First-principles data

r²SCAN predicts that a (001)-oriented surface of ordered Ga0.5Al0.5P in P21/m, No. 11 (film 12.9 angstroms in thickness) has an electron affinity χ of 3.80 eV. GGA-PBEsol predicts that the (001) surface of GaTaO4 in C2/m (6.4 Å film) has an electron affinity χ of 3.13 eV. LDA gives a nanosheet of ordered GaTe0.375Se0.625 in Cm, No. 8 (2L) (remark: doubtful) an electron affinity χ of 4.55 eV. HSE gives a (001) surface slab of PbF3 (thickness of about 9 Å, with substitution of the outermost F by Cl) an electron affinity χ of 5.18 eV. mBEEF predicts that a (100)-oriented surface of RbLiZnO2 in I-4m2, No. 119 (film 7.0 angstroms in thickness) has an electron affinity χ of 2.38 eV. HSE predicts that a (11-20) film of MgZn2P2 (about 8 Å thick (on the ordered crystal's own axes), with Be for the outermost Zn) has an electron affinity χ of 3.45 eV. r²SCAN predicts that a (010)-oriented surface of Bi2O3 (bismuth oxide) in Pbcn, No. 60 (film 10.4 angstroms in thickness) has an electron affinity χ of 2.23 eV. HSEsol+SOC gives the (101) surface of HgS in P42/mnm (14.4 Å film) an electron affinity χ of 3.65 eV. HISS predicts that a (100)-oriented surface of Sr2MnO3Cl in P4/nmm, No. 129 (film 7.7 angstroms in thickness) (remark: doubtful: this k-mesh is coarse for a metal) has an electron affinity χ of 2.52 eV. TM predicts that a (010)-oriented surface of CaMnF6 in C2/m, No. 12 (film 14.3 angstroms in thickness) has an electron affinity χ of 6.01 eV. r²SCAN gives the (110) surface of ThS2 in Fm-3m (11.7 Å film) an electron affinity χ of 2.71 eV. WC gives a (11-20)-oriented surface of Pb2CdSeTe2 in P3m1, No. 156 (film 10.9 angstroms in thickness) an electron affinity χ of 3.86 eV. HISS gives a (010)-oriented surface of BaVSn2F8 in P-1, No. 2 (film 16.5 angstroms in thickness) an electron affinity χ of 2.22 eV. r²SCAN gives a (11-20)-oriented surface of ordered Sn0.25Ge0.75 in R3m, No. 160 (film thickness: 4.2 Å, termination: H) an electron affinity χ of 3.11 eV. GGA-PBEsol gives a (010)-oriented surface of TlNi3O6 in C2/m, No. 12 (film 8.4 angstroms in thickness) an electron affinity χ of 5.48 eV. GGA-PBEsol gives the (100) surface of Bi2Te2Se in P21/m (12.3 Å film) an electron affinity χ of 4.62 eV. SCAN+rVV10 predicts that a sheet of BiAsSe3 (remark: doubtful) has an electron affinity χ of 5.02 eV. HSE predicts that a (110)-oriented surface of Co2Ge3O8 in C2/m, No. 12 (film 14.7 angstroms in thickness) has an electron affinity χ of 4.15 eV. MVS predicts that the (111) surface of Cs2ThI6 in Fm-3m (6.9 Å film) has an electron affinity χ of 2.58 eV. HSE12 gives a (001)-oriented surface of alpha-cristobalite beryllium fluoride (film 9.9 angstroms in thickness) an electron affinity χ of 1.93 eV. GGA-PBEsol gives a (100)-oriented surface of KPdH in Cmcm, No. 63 (film 5.4 angstroms in thickness) an electron affinity χ of 1.92 eV. r²SCAN predicts that a (110) surface slab of GaN (gallium nitride) (thickness of about 8 Å, with substitution of the outermost Ga by Sc) has an electron affinity χ of 2.17 eV. r²SCAN+SOC predicts that a (100)-oriented surface of SrIn2I4 in C2/m, No. 12 (film 6.1 angstroms in thickness) has an electron affinity χ of 3.08 eV. r²SCAN+rVV10 predicts that a (110)-oriented surface of CuMoO4 (copper molybdate) in Cmcm, No. 63 (film 9.6 angstroms in thickness) has an electron affinity χ of 5.17 eV. HSE gives the (001) surface of Na3Ca2BiO6 in Fddd (10.0 Å film) an electron affinity χ of 1.92 eV. GGA-PBEsol gives a (11-20)-oriented surface of LaAgSeTe in R-3m, No. 166 (film 7.1 angstroms in thickness) an electron affinity χ of 3.13 eV. TPSS predicts that the (010) surface of GeS2 in Fdd2 (9.4 Å film) has an electron affinity χ of 4.55 eV. HSE predicts that the (100) surface of BaSrCdPBi in Cmc21 (9.2 Å film) has an electron affinity χ of 2.79 eV. TASK gives the (110) surface of NaAuC2 in P4/mmm (5.3 Å film) an electron affinity χ of 2.54 eV. PBE0@PBE gives a (11-20)-oriented surface of NaInSe2 in R-3m, No. 166 (film 4.0 angstroms in thickness) an electron affinity χ of 2.81 eV. HSE predicts that the (100) surface of RbLiBr2 in P4/nmm (10.0 Å film) has an electron affinity χ of 1.63 eV. HSE gives the (010) surface of LaCrS3 in Pnma (7.5 Å film) an electron affinity χ of 4.78 eV.